Within DFT-LDA, Zn<sub>2</sub>Zr<sub>3</sub>Hf<sub>5</sub>Mg<sub>2</sub> (Imm2) is found to have a volume of 19.8 Å³ per atom. Zn<sub>2</sub>Ni<sub>2</sub>NbTi (P-3m1) (ε_[1-100] = -1%, uniaxial) was studied in r2SCAN meta-GGA, where its lowest optical phonon at the zone centre (negative if imaginary) equals 103.5 cm⁻¹.